DFT results

When the C–As complex (CSi–AsSi) in α-quartz SiO2 (charge +1, C1 symmetry, local vibrational mode: the highest of 2) is calculated with r2SCAN (remark: its lab check passed, but had no case like this), the ν_harm is 1515 cm^-1, the harmonic LVM frequency (defect carbon as ¹³C instead of ¹²C) is 1475 cm^-1 and the ω_harm (¹⁶O→¹⁸O, one O at 1.28 Å from defect C) is 1502 cm^-1.

When the N interstitial (N(i)) in monoclinic HfO2 (charge +3, C1 symmetry, local vibrational mode: the highest of 3, mainly a stretch of O-N) is calculated with r2SCAN (remark: its lab check passed, but had no case like this), the ν_harm is 1267 cm^-1, the harmonic LVM frequency (defect nitrogen as ¹⁵N instead of ¹⁴N) is 1242 cm^-1 and the ω_harm (¹⁶O→¹⁸O, one O at 1.26 Å from defect N) is 1241 cm^-1.

When F on O's site next to N on O's site in InGaZnO4 [P2/m] (Ga and Zn ordered in rows, charge 0, C1 symmetry, local vibrational mode: the only one) is calculated with r2SCAN (remark: its lab check passed, but had no case like this), the ν_harm is 755 cm^-1 and the harmonic LVM frequency (defect nitrogen as ¹⁵N instead of ¹⁴N) is 735 cm^-1.

When gaseous Hf(O)H2⁺ (doublet, rearranged, cation of: dihydridooxohafnium) is calculated with ωB97X-D3(BJ), the harmonic frequency 1 of 6 (lowest to highest) is 422 cm^-1, the harmonic frequency 2 of 6 (lowest to highest) is 438 cm^-1, the harmonic frequency 3 of 6 (lowest to highest) is 498 cm^-1, the harmonic frequency 4 of 6 (lowest to highest) is 827 cm^-1, the harmonic frequency 5 of 6 (lowest to highest) is 1877 cm^-1 and the harmonic frequency 6 of 6 (lowest to highest) is 3890 cm^-1.

We ran r²SCAN+rVV10 on a gain peak (mostly the Sb-H stretch of SbH2 bonded to Si) in the infrared difference spectrum (after less before, reacting groups only, field normal to the surface, 20 cm-1 line width) of the step SbH3(g) → SbH2* + H* (at two bonded surface atoms (bare Si and bare Si)) on Si(110) covered with hydrogen except at the reacting site (1.3 nm² surface cell) (remark: the product may have lower forms) and found that its ν̃_harm is 1920 cm^-1.

We ran PBEsol at r²SCAN's lattice on C on O's site next to Si on Al's site in α-Al2O3 [R-3c] (charge -1, C1 symmetry, local vibrational mode: the 2nd highest of 2) (remark: its lab check passed, but had no case like this) and found that its ν_harm is 941 cm^-1.

We ran rev-vdW-DF2 on the band of the scissor of NH2 bonded to two Si (one mode per cell) at the reacting site before the step N-MoF5* + N2H4 → N-MoF4(NHNH2)* + HF (earlier: MoF6 binds at N-H and loses F as HF; one surface proton had also moved) on β-Si3N4(0001) with surface densities of 6.0 nm⁻² for NH2 and 6.0 nm⁻² for NH (1.5 nm² surface cell) (remark: such values missed their lab check in r2SCAN+rVV10) and found that its ν̃_harm is 1547 cm^-1.

When B on C's site next to Cl on C's site in 4H-SiC [P63mc] (4H polytype, charge 0, C1 symmetry, local vibrational mode: the only one, mainly a stretch of Si-B) is calculated with RPBE at r²SCAN's lattice (remark: may lie within the host's longitudinal optical band), the ν_harm is 970 cm^-1.

We ran RPBE at r²SCAN's lattice on the H–Ta complex (H(i)–Ta(Zr)) in baddeleyite (ZrO2) (charge 0, C1 symmetry, local vibrational mode: the 3rd highest of 3) and found that its ν_harm is 999 cm^-1.

When the band of the C-H stretch of CH3 bonded to N (mixed with the antisymmetric C-H stretch of CH3 bonded to N; the 2nd highest in wavenumber of 3 such; one mode per cell) at the reacting site after the step N-H* + Hf(NMe2)4 → N-Hf(NMe2)3* + HNMe2 on NH2/H-terminated AlN(10-10) (one NH2 on each surface Al, one H on each surface N) (0.9 nm² surface cell) is calculated with r²SCAN+rVV10 (remark: noisy force constants; the product may have lower forms), the ν̃_harm is 2954 cm^-1, the anharmonicity-corrected wavenumber (Morse model) is 2824 cm^-1 and the ω_harm (D in place of H) is 2178 cm^-1.

We ran rev-vdW-DF2 on the band of the antisymmetric deformation of CH3 bonded to Si (mixed with the antisymmetric deformation of CH3 bonded to Ru and Si; 2 modes per cell) at the reacting site before the step Cl* + SiMe3* → SiMe3Cl (earlier: SiMe3Cl dissociates at its bond to Cl) on bare ruthenium (0001) substrate (1.0 nm² surface cell) (remark: such values missed their lab check in r2SCAN+rVV10) and found that its harmonic vibrational frequency (intensity-weighted average) is 1395 cm^-1.

We ran ωB97X-D3(BJ) on gaseous CH2F⁺ (singlet, cation of: fluoromethyl radical) and found that its harmonic frequency 1 of 6 (lowest to highest) is 1249 cm^-1, its harmonic frequency 2 of 6 (lowest to highest) is 1294 cm^-1, its harmonic frequency 3 of 6 (lowest to highest) is 1450 cm^-1, its harmonic frequency 4 of 6 (lowest to highest) is 1618 cm^-1, its harmonic frequency 5 of 6 (lowest to highest) is 3061 cm^-1 and its harmonic frequency 6 of 6 (lowest to highest) is 3223 cm^-1.